Compound	System	Method	Remark	Result
free-standing Hf0.5Zr0.5O2 slab (parent phase: polar orthorhombic Pca21, orientation: (101), cation layers: 8)	1×2 slab, polar along c, layer-by-layer Hf/Zr ordering, each 74 Å² cell carrying 3 added OH⁻ on its positive face and as many H⁺ on its negative face	r²SCAN+rVV10	not checked against measurements	mean cation–anion bond length in cation layer 1 (numbered from the positively polarized face) 2.097 Å; mean cation–anion bond length in cation layer 2 (numbered from the positively polarized face) 2.177 Å; mean cation–anion bond length in cation layer 3 (numbered from the positively polarized face) 2.157 Å; mean cation–anion bond length in cation layer 4 (numbered from the positively polarized face) 2.144 Å; mean cation–anion bond length in cation layer 5 (numbered from the positively polarized face) 2.140 Å; mean cation–anion bond length in cation layer 6 (numbered from the positively polarized face) 2.136 Å
m-HfO2 (111) slab in vacuum (P21/c, 5 cation layers)	49 Å² surface cell, 2 × (one O swapped for 2 F) on each of the top and bottom faces	r²SCAN+rVV10	not checked against measurements	mean metal–ligand bond distance ⟨d⟩ in metal layer 1 numbered from the surface and averaged over the two faces 2.090 Å; mean metal–ligand bond distance ⟨d⟩ in metal layer 2 numbered from the surface and averaged over the two faces 2.123 Å; mean metal–ligand bond distance ⟨d⟩ in metal layer 3 numbered from the surface and averaged over the two faces 2.126 Å
free-standing ZrO2 slab (parent phase: polar orthorhombic Pca21, orientation: (111), cation layers: 5)	polar c axis, bare surfaces	r²SCAN+rVV10	not checked against measurements	mean cation–anion bond length in cation layer 1 (numbered from the positively polarized face) 2.111 Å; mean cation–anion bond length in cation layer 2 (numbered from the positively polarized face) 2.139 Å; mean cation–anion bond length in cation layer 3 (numbered from the positively polarized face) 2.140 Å; mean cation–anion bond length in cation layer 4 (numbered from the positively polarized face) 2.140 Å; mean cation–anion bond length in cation layer 5 (numbered from the positively polarized face) 2.123 Å